Simulation summary

Q: What does LAK on r2SCAN geometries give for an H atom (neighbours Ga at 1.60 Å (which has 4 O); nearest O at 2.34 and 2.55 Å) at interstitial H (charge -1; as H on metal; nearest metals Ga at 1.6 Å, Ga at 2.9 Å, In at 2.9 Å, In at 3.0 Å and Ga at 3.2 Å) in indium gallium oxide (amorphous, 3 In per 1 Ga) (remark: such values missed their lab check, which had only other elements; a learned potential made the glass; usually not the lowest form at this charge)?
A: The nuclear quadrupole coupling constant C_Q of ²H is 0.061 MHz and the EFG tensor asymmetry is 0.07.

Q: What does DD-r2SCAN give for a tantalum dopant on a zirconium site adjacent to an yttrium dopant on a zirconium site in monoclinic zirconia (most stable configuration of each charge state) (remark: the supercell may bias an open shell's anisotropy; not checked against measurements)?
A: The strain derivative of the defect formation energy, dE_f/dε, for biaxial tension in the (001) plane, q = -1, EF at the VBM is -97 meV/% and the rate of change of formation energy with axial tensile strain, stress applied along [100] only, charge -1, electron chemical potential at the valence band maximum is -68 meV/%.

Task: estimate the r2SCAN on r2SCAN+rVV10 geometries result for a Cl atom (in Cl2Ga; bonded to Ga, and to Ta of the surface; one of 2 alike) of reacted GaCl3 (split into Cl2Ga (on Ta) and Cl (on Ta)) on clean c-TaN(100) with a distorted structure (surface concentration Γ = 0.65 nm⁻²) (remark: the thin slab distorts; the surface is metastable, as it has a lower form; other products may be lower).
Answer: Q_Bader of Cl (ground state) -0.67 e, Cl Bader charge (core-hole state, incl. hole charge) -0.04 e, increase in the adsorbate's Bader electron population with the core hole (an overestimate of the charge transfer) 0.57 and CLS_max − CLS_min for Cl 2p3/2 over like atoms (initial state) 0.05 eV

Task: estimate the r²SCAN result for a nitrogen dopant on an oxygen site adjacent to a zinc dopant on an indium site in bixbyite indium oxide [Ia3̄, no. 206] (charge +2, C1 symmetry, local vibrational mode: the only one, mainly a stretch of O-N).
Answer: fractional contribution of the defect's nitrogen atom to the kinetic energy of the mode 0.53, modal KE fraction (O neighbour, 1.26 Å from defect N) 0.47 and vibration angle of the defect's N atom from a ⟨110⟩ direction 8 deg

Q: What does TASK give for a N_3≡Ge configuration, Ge substituting for the dangling-bond Ga, near the interface of Si₃N₄ on the polar Al₀.₂₅Ga₀.₇₅N faces (site in Al₀.₂₅Ga₀.₇₅N, distance to interface 1 = 0.6 Å, Al₀.₂₅Ga₀.₇₅N(0001) metal face next to Si₃N₄) (remark: one site in one model; the same calculation in HSE06 missed its lab check)?
A: The +2/+1 CTL relative to the Al₀.₂₅Ga₀.₇₅N VBM is 0.85 eV and the +1/0 CTL relative to the Al₀.₂₅Ga₀.₇₅N VBM is 1.23 eV.

Q: What does r2SCAN-D4/SMD//B3LYP-D4 give for the attack of HF(aq) that breaks the Si–N bond of SiF₃-N(SiH₃)₂ (a cluster representing silicon nitride) (associative alternative to the lowest reaction path identified, at 1 M etchant with 6 more explicit waters) (remark: this method missed its lab check; rough, as a constrained structure stands in for a saddle; ωB97M-V's Si-N barriers are far below those from measured etch rates)?
A: The Gibbs energy of activation at 25 °C taken as the largest increase from the reactants or any preceding minimum is 37.0 kJ/mol.

Task: estimate the PBEsol on HSE06 geometries result for a Si dangling bond (backed by three Si) with added F (charge 0; 0.3 Å into the Si from the interface; nearest its centre are F at 0.8 Å, Si at 0.8 Å and Si at 2.7 Å) in a stack of Si₂N₂O/Si(001) (remark: atoms' shifts narrowly missed their lab check; one small model of the interface).
Answer: initial-state Si 2p BE with the defect minus that without it, for one atom 0.8 Å from the defect center 0.86 eV, mean defect-induced chemical shift of the silicon 2p binding energy (initial state, 2 atoms at 2.7 Å from the defect centre) -0.02 eV, initial-state Si 2p BE with the defect minus that without it, for one atom 2.8 Å from the defect center -0.02 eV, defect-induced initial-state O 1s binding-energy shift for one atom 3.0 Å from the defect center (lower-valued of 2 site types at that distance) -0.19 eV, defect-induced initial-state O 1s binding-energy shift for one atom 3.0 Å from the defect center (higher-valued of 2 site types at that distance) -0.02 eV and initial-state Si 2p BE with the defect minus that without it, for one atom 3.2 Å from the defect center -0.06 eV

Q: What does harmonic transition-state theory on rev-vdW-DF2 give for the reaction SiI3N(C(CH3)(NCH3))(CH3)* → Me-amd* + SiI3* on Ni/Si-terminated NiSi(010) (axes b < a < c) (Me-amd: N,N'-dimethylacetamidinate) (remark: this method missed its lab check on barriers; an adsorbate has partly split; the path may rise further; only an estimate, as no saddle converged; further bonds break past the saddle)?
A: The log10 of the backward rate constant in site⁻¹ s⁻¹ at 300 °C and unit coverages is -7.8.

Task: estimate the G0W0@ωB97X-D3(BJ)//ωB97X-D3(BJ) result for gaseous MoFCl5 (name: pentachlorofluoromolybdenum) (remark: not checked against measurements).
Answer: binding energy of occupied level 7, counted from the highest, with levels of like energy grouped 13.9 eV, binding energy of occupied level 8, counted from the highest, with levels of like energy grouped 14.6 eV, binding energy of occupied level 9, counted from the highest, with levels of like energy grouped 15.0 eV, binding energy of occupied level 10, counted from the highest, with levels of like energy grouped 15.4 eV, binding energy of occupied level 11, counted from the highest, with levels of like energy grouped 16.1 eV and binding energy of occupied level 12, counted from the highest, with levels of like energy grouped 17.1 eV

Q: What does r²SCAN give for a calcium dopant on a gallium site adjacent to a sulfur dopant on a nitrogen site in hexagonal gallium nitride (charge 0, atom: Ca with 4 N at 2.19 to 2.56 Å and 1 S at 2.53 Å, part of the defect)?
A: The QTAIM atomic charge of Ca in the ground state is 1.40 e.

Task: estimate the transition-state theory on r2SCAN+rVV10 result for one NO molecule in amorphous SiBCN with 8% H (modelled as Si28B24N54C8H10) (at one cell's bottleneck, in a ring of 8 Si, 3 B and 11 N atoms, centred 1.95 Å from the nearest atom of the undisturbed glass, closest contact O to H 2.00 Å) (remark: not checked against measurements; the glass is a bond-switching model; the search can miss sites where the gas takes an electron or reacts; for the intact gas, which may also react with the glass; uncertain by an order of magnitude or more; a real film may be far more permeable).
Answer: cell-specific log10 permeability (mol/(m s Pa), dilute gas, T = 200 °C) -23.4 and cell-specific log10 permeability (mol/(m s Pa), dilute gas, T = 400 °C) -21.1

Task: estimate the transition-state theory on HSE06-D3(BJ)//r2SCAN+rVV10 with a ωB97M-V cluster correction result for the etch step (*O)SiF3 + H(g) → *O• + SiHF3(g) (H• breaking the last Si-O back bond, from the Si side; once the site has reacted with 1 HF) on (0001)-oriented α-quartz (SiO₂) with 9.7 × 10¹⁴ geminal surface hydroxyls per cm² (simulation box with 1.44 nm² in-plane area) (remark: r2SCAN+rVV10 missed its lab check on barriers; a lower path may exist; semilocal DFT tends to lower or remove radicals' barriers; the products lie above the transition state).
Answer: log₁₀ of the barrier-crossing rate (s⁻¹ per free site) from the gas phase at 25 °C and 1 Torr -29.1, log₁₀ of the barrier-crossing rate (s⁻¹ per free site) from the gas phase at 250 °C and 1 Torr -14.5 and log₁₀ of the barrier-crossing rate (s⁻¹ per free site) from the gas phase at 600 °C and 1 Torr -6.7

Task: estimate the HSE result for a tantalum dopant on a gallium site in cubic Ga₃AlP₄ [P4̄3m, no. 215] (ordered phase of the alloy).
Answer: maximum stable charge state 2 e

Task: estimate the DD-r2SCAN result for an aluminum dopant on a gallium site adjacent to a lithium dopant on a zinc site in monoclinic IGZO (InGaZnO₄) [P2/m, no. 10] (ordered-cation model, N↑ − N↓ equivalent to 2 μB at q = +1 and 1 μB at q = 0) (remark: the pair isn't bound at some charges; from an extrapolated curve; such values missed their lab check).
Answer: Franck–Condon relaxation energy in charge state +1 after a vertical transition from charge state 0 1.05 eV and Huang–Rhys factor in charge state +1, starting from the geometry of charge state 0 31

Q: What does optB88-vdW on rev-vdW-DF2 geometries give for an ordered monolayer of the alcohol C10H5F17O (R-OH → RO* + H*, R = 1H,1H,2H,2H-perfluorodecyl, H* on a surface anion) on pristine (11̄02) face of the α polymorph of Al₂O₃ (remark: not checked against measurements; a small difference, which magnifies errors)?
A: The differential reaction energy per molecule from 2.05 to 2.74 molecules/nm² (negative = favorable) is -2.2 eV and the differential reaction energy per molecule from 2.74 to 3.08 molecules/nm² (negative = favorable) is -3.2 eV.

Q: What does r2SCAN ΔSCF on r2SCAN+rVV10 geometries give for a Si atom (bonded to 3 O and C) of intact adsorbed (3-aminopropyl)triethoxysilane on uncovered (111) face of copper (surface concentration Γ = 0.67 nm⁻²) (remark: its lab check passed, but had no case like this; the hole is probably overscreened in this small cell)?
A: The EB(Si 2p3/2) (EF = 0, calibrated to one experimental line) is 101.94 eV.

Q: What does rev-vdW-DF2 give for the band of the symmetric Hf-O stretch of OH bonded to two Hf (mixed with the Hf-O stretch of OH bonded to Hf; one mode per cell) at the reacting site before the step O-H* + HfCl4 → O-HfCl3* + HCl on amorphous HfO2 with 6.7 OH per nm² (1.2 nm² cell) (remark: not checked against measurements; one small patch, and a learned potential made the glass; less sure, as it couples to atoms that were held)?
A: The surface-normal component of the infrared intensity per cell is 17 km/mol.

Task: estimate the r2SCAN on r2SCAN+rVV10 geometries result for a Si atom (in a molecule with no bond to the surface; bonded to N and 3 C; one of 2 alike) of intact adsorbed SiMe3(NHSiMe3) on Si(100)-(2×1), with one OH and one H on each dimer, and every OH on the same side of the row (coverage 0.85 per nm²) (remark: the surface is metastable, as it has a lower form).
Answer: Q_Bader of Si (ground state) 2.86 e, Si Bader charge (core-hole state, incl. hole charge) 2.09 e, increase in the adsorbate's Bader electron population with the core hole (an overestimate of the charge transfer) 0.07 and CLS_max − CLS_min for Si 2p3/2 over like atoms (initial state) 0.07 eV

Q: What does LDA on r2SCAN+rVV10 geometries give for (001)-oriented polar orthorhombic Hf₀.₅Zr₀.₅O₂ (space group Pca2_1) between short-circuited oxygen-terminated IrO₂(100) electrodes (8 cation planes thick, ordered alloy, rutile IrO2 strained to fit the film, abrupt single-domain model, polarization counted from cubic fluorite, with 1/2 N added for each outermost cation at its top interface, polarized away from the top interface) (remark: not checked against measurements; an electrode reconstructed; the reference film became distorted at an interface; includes any change in the interface's reconstruction)?
A: The excess-N formation energy E_f relative to the stoichiometric interface (μN from N₂ at 0 K, uncorrected) is 1.65 eV per N added.

Q: What does RPBE//r2SCAN+rVV10 give for the reaction Zr* + 4 F* + HNMe2(g) → Zr vacancy + ZrF3(NMe2)(g) + HF(g) at a top Zr atom (originally bonded to 6 F; already out on the surface, 6.4 Å from its lattice site) on fluorinated (1̄11) surface of monoclinic ZrO₂ with 18.0 F atoms per nm² (restructured surface, 1.33 nm² supercell) (remark: r2SCAN+rVV10 missed its lab check on which materials etch; the surface has many rebuilt forms, and lower ones may exist; the surface is metastable, as it has a lower form)?
A: The total reaction energy per atom removed is 2.10 eV.

Task: estimate the r2SCAN+rVV10 with HSE06 band edges result for a bromine dopant on a selenium site in triclinic Ge₄Se₃S [P1̄, no. 2] (ordered alloy, Wyckoff position 2i, coordinated by 3 Ge at an average distance of 2.56 Å) (remark: this method missed its lab check).
Answer: (1+/1−) level relative to the valence band maximum 1.33 eV and (1+/1−) level's depth below the conduction band minimum 0.12 eV

Q: What does HSE give for a Hf atom (bonded to 1 H at 1.98 Å and 5 O at 2.00 to 2.16 Å; bonded to the added H; 0.9 Å into the amorphous HfO2 from the interface) at interstitial H (charge -1; 2.3 Å into the amorphous HfO2 from the interface) in a stack of amorphous HfO2 on amorphous Al2O3 (remark: one small model of the interface)?
A: The Hf IAO charge (ground state) is 1.52 e.

Task: estimate the DD-RSH-CAM result for a selenium dopant on an oxygen site in rhombohedral barium titanate (remark: a further charge may be stable).
Answer: maximum stable charge state 4 e and minimum stable charge q_min 0.00 e

Q: What does r²SCAN give for F atom migration along the coincidence-matched Ir(111)/TiN(111) heterointerface with Ti-terminated TiN (near-coincidence 16:13 cell, rotated through 13.9°, TiN layer under 0.8% and 0.8% in-plane strain) (remark: this method missed its lab check; an idealized interface)?
A: The substitutional fluorine energy relative to the most stable fluorine state there is 0.05 eV and the energy of interstitial F above the most favourable F configuration there is 0.00 eV.